## gas-phase reaction Ru(C6H6) + Si(OH)(NH2)3 → RuH(OSi(NH2)3)(C6H6), second reactant: a molecular model of a silanol on nitride; surface modeled: silicon nitride
PBE0-D3(BJ)//ωB97X-D3(BJ) (ωB97X-V for some structures) results
remark: not checked against measurements
heat of reaction ΔH at 298 K: -145.4 kJ/mol

## gas-phase reaction Te(OEt)2 + H2O → Te(OH)(OEt) + EtOH
PBE0-D3(BJ) results
remark: not checked against measurements
heat of reaction at 298 K (ΔH, negative if exothermic): 11.3 kJ/mol
ΔS_rxn at 298 K and 1 bar: 33 J/(mol K)

## the gas-phase addition WOCl4 + SiH2Cl2 → W(SiH2ClO)Cl5
CCSD(T)//ωB97X-D3(BJ) results
remark: not checked against measurements
heat of reaction ΔH at 298 K: 14.7 kJ/mol

## the gas-phase insertion MoOCl3 + SiCl2 → MoO(SiCl3)Cl2
r²SCAN-D4//ωB97X-D3(BJ) results
remark: the same calculation in ωB97M-V missed its lab check on transition metals' reaction enthalpies
heat of reaction ΔH at 298 K: -178.2 kJ/mol

## the gas-phase reaction IrCp(chd) + H2 → IrH(chd) + CpH, chd: 1,3-cyclohexadiene
ωB97M(2)//PBE0-D3(BJ) results
remark: not checked against measurements
heat of reaction at 298 K (ΔH, negative if exothermic): 274.4 kJ/mol

## gas-phase reaction Al(hfac)3 + H2O → Al(OH)(hfac)2 + Hhfac, hfac: hexafluoroacetylacetonato
ωB97M-V//PBE0-D3(BJ) results
remark: not checked against measurements
heat of reaction at 298 K (ΔH, negative if exothermic): 109.0 kJ/mol
reaction Gibbs free energy at 298 K and 1 bar: 86 kJ/mol
reaction Gibbs free energy at 500 K and 1 bar: 69 kJ/mol
reaction Gibbs free energy at 700 K and 1 bar: 51 kJ/mol

## gas-phase reaction ZnH(iPr) → ZnH2 + propene
ωB97M(2)//PBE0-D3(BJ) results
remark: not checked against measurements
heat of reaction at 298 K (ΔH, negative if exothermic): 86.3 kJ/mol

## gas-phase reaction Al(CH3CH(CH2)CH3)2(iPr-amd) → AlH(CH3CH(CH2)CH3)(iPr-amd) + CH3C(CH2)CH3, iPr-amd: N,N'-diisopropylacetamidinate
ωB97M-V//PBE0-D3(BJ) results
remark: this method missed its lab check
ΔH_rxn at 298 K: 108.6 kJ/mol

## the gas-phase protolysis InF3 + HCl → InClF2 + HF
ωB97M-V//ωB97X-D3(BJ) results
heat of reaction ΔH at 298 K: -59.2 kJ/mol
reaction free energy ΔG at 100 °C and 1 bar: -61.1 kJ/mol
reaction free energy ΔG at 200 °C and 1 bar: -61.6 kJ/mol
reaction free energy ΔG at 300 °C and 1 bar: -62.0 kJ/mol
reaction free energy ΔG at 400 °C and 1 bar: -62.5 kJ/mol

## the gas-phase reaction CHF3 → CHF2 + F
ωB97M-V//PBE0-D3(BJ) results
remark: not checked against measurements
ΔH_rxn at 298 K: 530.1 kJ/mol

## gas-phase reaction RhCl(CO)2 → Rh(CO)2 + Cl
optB88-vdW//PBE0-D3(BJ) results
remark: not checked against measurements
ΔH_rxn at 298 K: 363.8 kJ/mol

## gas-phase reaction Nb(CH3O)5 → Nb(CH3O)4 + CH3O
optB88-vdW//PBE0-D3(BJ) results
remark: not checked against measurements
ΔH_rxn at 298 K: 383.3 kJ/mol

## gas-phase reaction MoCpH(CO)3 + NH3 → MoH(NH2)(CO)3 + CpH
ωB97M(2)//PBE0-D3(BJ) results
remark: not checked against measurements
heat of reaction at 298 K (ΔH, negative if exothermic): 257.1 kJ/mol

## gas-phase reaction Rh(C2H4)2Cp → Rh(C2H4)Cp + C2H4
RPBE//PBE0-D3(BJ) results
remark: not checked against measurements
ΔH_rxn at 298 K: 122.1 kJ/mol

## gas-phase reaction AsH2(SiH3) → AsH + SiH4
CCSD(T)//PBE0-D3(BJ) results
remark: not checked against measurements
heat of reaction at 298 K (ΔH, negative if exothermic): 174.7 kJ/mol

## gas-phase ligand-exchange reaction AlCl3 + AlH3 → AlHCl2 + AlH2Cl
r²SCAN-D4//ωB97X-D3(BJ) results
remark: not checked against measurements
heat of reaction ΔH at 298 K: -17.9 kJ/mol

## gas-phase reaction Ge(NiPr2)4 → GeH(NiPr2)3 + iPrN=CMe2
r²SCAN-D4//PBE0-D3(BJ) results
remark: not checked against measurements
heat of reaction at 298 K (ΔH, negative if exothermic): 1.0 kJ/mol

## gas-phase reaction RhHF2 → RhF + HF
r²SCAN-D4//PBE0-D3(BJ) results
remark: not checked against measurements; spin-orbit coupling is treated only roughly; the program warned about an electronic state
heat of reaction at 298 K (ΔH, negative if exothermic): 133.4 kJ/mol

## the gas-phase reaction WOCl3 → WOCl2 + Cl
ωB97M(2)//PBE0-D3(BJ) results
remark: a ground state's spin is unsure
ΔH_rxn at 298 K: 365.4 kJ/mol

## gas-phase abstraction CuI + H → Cu + HI
r²SCAN-D4//ωB97X-D3(BJ) results
remark: the same calculation in ωB97M-V missed its lab check on transition metals' reaction enthalpies
heat of reaction ΔH at 298 K: -20.9 kJ/mol

## gas-phase reaction HfCpCl3 + Si(CH3)(OSiH3)3 → Hf(CH3)Cl3 + Si(OSiH3)3(cyclo[CHCHCHCHCH]), second reactant: a molecular model of a methyl; surface modeled: a low-k organosilicate
PW6B95-D3(BJ)//ωB97X-D3(BJ) results
remark: not checked against measurements
heat of reaction ΔH at 298 K: 189.4 kJ/mol

## gas-phase reaction CH2NH → CHNH + H
ωB97M(2)//PBE0-D3(BJ) results
remark: not checked against measurements
ΔH_rxn at 298 K: 400.2 kJ/mol

## formation of MoO(SiH2ClO)Br2Cl from MoO2Br2 and SiH2Cl2 via gas-phase addition
ωB97M-V//ωB97X-D3(BJ) results
remark: not checked against measurements
heat of reaction ΔH at 298 K: -13.9 kJ/mol
reaction free energy ΔG at 100 °C and 1 bar: 49.9 kJ/mol
reaction free energy ΔG at 200 °C and 1 bar: 68.1 kJ/mol
reaction free energy ΔG at 300 °C and 1 bar: 86.2 kJ/mol
reaction free energy ΔG at 400 °C and 1 bar: 104.3 kJ/mol

## gas-phase reaction AlMe2(OiPr) + HF → AlMeF(OiPr) + CH4
ωB97M(2)//PBE0-D3(BJ) results
heat of reaction at 298 K (ΔH, negative if exothermic): -189.3 kJ/mol

## gas-phase reaction Al(CH3CH(CH2)CH3)F2 → Al(CH3CHCH2)F2 + CH3
ωB97M(2)//PBE0-D3(BJ) results
remark: not checked against measurements
ΔH_rxn at 298 K: 346.7 kJ/mol

## the gas-phase reaction CF3CHCHC(CF3)O → CF3CHCHCO + CF3
ωB97M(2)//PBE0-D3(BJ) results
remark: not checked against measurements
ΔH_rxn at 298 K: 333.4 kJ/mol

## the gas-phase abstraction Pt(MeCp)(CH3)3 + Cl → Pt(cyclo[C(CH2)CHCHCHCH])(CH3)3 + HCl
PW6B95-D3(BJ)//ωB97X-D3(BJ) results
remark: the same calculation in ωB97M-V missed its lab check on transition metals' reaction enthalpies
heat of reaction ΔH at 298 K: -51.6 kJ/mol

## the gas-phase reaction P(OMe)3 + NH3 → P(NH2)(OMe)2 + MeOH
ωB97M-V//PBE0-D3(BJ) results
remark: not checked against measurements
heat of reaction at 298 K (ΔH, negative if exothermic): 36.6 kJ/mol
reaction Gibbs free energy at 298 K and 1 bar: 32 kJ/mol
reaction Gibbs free energy at 500 K and 1 bar: 28 kJ/mol
reaction Gibbs free energy at 700 K and 1 bar: 22 kJ/mol

## gas-phase reaction Hf(CH3O)(MeCp)2(CH3) + SiH3OH → Hf(OSiH3)(CH3O)(MeCp)2 + CH4, second reactant: a molecular model of a lone silanol, in its smallest model; surface modeled: silica
PBE0-D3(BJ)//ωB97X-D3(BJ) results
remark: not checked against measurements
heat of reaction ΔH at 298 K: -175.8 kJ/mol

## the gas-phase abstraction MoCl5 + CH3 → MoCl4 + CH3Cl
PW6B95-D3(BJ)//ωB97X-D3(BJ) results
remark: the same calculation in ωB97M-V missed its lab check on transition metals' reaction enthalpies
heat of reaction ΔH at 298 K: -174.7 kJ/mol

## gas-phase reaction cyclo[CH(CH2CH3)CH2CH2CH2CH2] → cyclo[C(CH2CH3)CH2CH2CH2CH] + H2
r²SCAN-D4//PBE0-D3(BJ) results
remark: not checked against measurements
ΔH_rxn at 298 K: 103.4 kJ/mol

## vapor-phase exchange reaction of ScBr3 with SiH3N(CH3)2 yielding Sc(N(CH3)2)Br2 and SiH3Br
CCSD(T)//ωB97X-D3(BJ) results
remark: not checked against measurements
heat of reaction ΔH at 298 K: 40.7 kJ/mol